Computed values

With PET-OMat-S (machine-learned potential), we obtain for cubic OsPdBi in F4̄3m, No. 216 an aggregate compressional wave velocity V_P of 3.581 km/s, a polycrystalline transverse sound velocity of 1.528 km/s and a Debye temperature from elastic constants of 187.2 K.
With PBEsol+D3, we obtain for hexagonal Li₆SbAs in P6̄m2, No. 187 (1/1 superlattice) an E_f of -0.69 eV/atom.
Calculations on tetragonal BaRuNiAs₂ in I4̄m2, No. 119 with HSE yield an E_f of -0.74 eV/atom.
Calculations on orthorhombic Mg₄S₂SeTe in Amm2, No. 38 with r²SCAN0 yield a computed E_g^dir of 3.533 eV.
Calculations on monoclinic GeSe₂O₆ in P2₁/c, No. 14 (biaxial ε_∥ = +0.5%, (100) plane) with r²SCAN yield a cell parameter a of 5.066 Å, a length of lattice vector b of 6.913 Å, a length of lattice vector c of 8.875 Å, a calculated density of 4.221 g/cm^3, a nearest-neighbor distance averaged over all atoms of 1.735 Å and a minimum first-shell distance around O of 1.710 Å. Experimentally, unstrained GeSe2O6 (α, monoclinic, P21/c) has a density of 4.336 g/cm³ (single crystal, X-ray density from lattice parameters).
Calculations on tetragonal BaClBr in P4/nmm, No. 129 with GGA-PBEsol (remark: without LO-TO splitting) yield a highest Γ-point phonon frequency of 160 cm-1.
With HSE, we obtain for NbTi2RuN4 in P3m1 a computed band gap of 0.00 eV.
Calculations on rhombohedral Ta₂NiAl₃ in R3̄m, No. 166 with GGA-PBEsol yield a bulk modulus B_0 of 181 GPa.
Calculations on wurtzite MgSe in P6₃mc, No. 186 (biaxial ε_∥ = +1%, (0001) plane) with PBEsol+D3(BJ) yield a computed band gap of 2.53 eV. In experiments on unstrained MgSe (zinc blende, F-43m), the band gap is 4.05 eV (300 K).
Calculations on monoclinic Na₂YBiO₄ in P2/m, No. 10 with WC yield an effective mass of electrons of 0.45 m_0.
With r²SCAN+rVV10, we obtain for trigonal SnWSSe₃ in P3m1, No. 156 (with the lattice vectors of TiWSSe₃) (remark: without LO-TO splitting) a highest Γ-point phonon frequency of 383 cm-1.
Calculations on orthorhombic SrLaPt₂Ge₆ in Amm2, No. 38 with PBEsol+U yield a DOS near E_F (about ±0.2 eV) of 0.321 states/eV per atom.